Computed values

1. gas-phase reaction NbF5(OMe2) → NbF5 + Me2O: CCSD(T)//PBE0-D3(BJ) (remark: not checked against measurements) BDE_298 104.6 kJ mol⁻¹
2. gas-phase reaction NbF4(OEt) → NbF4 + OEt: ωB97M(2)//PBE0-D3(BJ) (remark: not checked against measurements) BDE_298 389.0 kJ mol⁻¹
3. the gas-phase reaction ScCl2I → ScCl2 + I: CCSD(T)//PBE0-D3(BJ) (remark: not checked against measurements) BDE_298 356.2 kJ mol⁻¹
4. gas-phase reaction Fe(C2Me2)(CO)4 → Fe(CO)4 + butyne, C2Me2: 2-butyne, butyne: 2-butyne: CCSD(T)//PBE0-D3(BJ) (remark: a ground state's spin is unsure; a large T1 diagnostic) BDE_298 148.5 kJ mol⁻¹